Simulation summary

1. 4H-SiC in P63mc, neutral C-on-Si antisite (site 1 of 2), 32-atom cell, C-rich: GGA-PBE defect formation enthalpy ΔHf 3.28 eV